Computed values

With r2SCAN meta-GGA, we obtain for tetragonal FePt₂Ni [P4/mmm] (remark: doubtful) an average Fermi velocity of 4.212 10⁵ m/s.
Calculations on monoclinic WReS₄ [P2₁/m] with r2SCAN+D3(BJ) yield a formation enthalpy of -0.7 eV/atom.
With r2SCAN meta-GGA, we obtain for cubic LiAg₂Ge [Fm-3m] a density of states within about 0.2 eV of the Fermi energy of 0.236 states/eV per atom and an average Fermi velocity of 10.78 10⁵ m/s.
Calculations on AuYTe2 [R3m] with PET-OMat-S (machine-learned potential) yield a volume of 38 Å³/atom.
Calculations on HgTe [P3221] (at 0.5 GPa) with GW (G₀W₀@PBE) yield a calculated direct band gap of 1.169 eV. Measurements on HgTe (zincblende, F-43m) at ambient pressure find a band gap of 0.0 eV (298 K, zero-gap, direct).
Calculations on beta-silicon carbide (+2% uniaxial strain along [001], other dimensions held) with GW (G₀W₀@LDA) yield a calculated bandgap of 2.2 eV. Measurements on unstrained SiC (β (cubic, diamond-type), F-43m) find a band gap of 2.2 eV.
With rev-vdW-DF2, we obtain for tetragonal SnSiTe [P4/nmm] a formation enthalpy of 0.2 eV/atom.
With DFT (PBEsol), we obtain for Zr3HfO8 [R-3m] (at 20 GPa) a calculated bandgap of 3.5 eV.